Computed values

Ru(0001) with 1 ML of H in fcc sites, surface Ru atom (bonded to 3 H and 9 Ru, and to Si of the adsorbate; 0.2 Å above the adsorbate-free surface's top heavy atom) beside intact adsorbed SiCl2, at a coverage of 0.99/nm² by PBEsol ΔSCF on r2SCAN+rVV10 geometries (remark: its lab check passed, but had no case like this; a bond of the surface opens) -> core-level Ru 3d5/2 binding energy (from the Fermi level, calibrated to one measured line) 279.97 eV, core-level Ru 3d5/2 binding-energy shift (relative to the substrate's own line) -0.02 eV